Computed values

compound  method  volume per atom [Å^3/atom]
μ-phase Fe₆Ta₇  EAM (force field)  14.4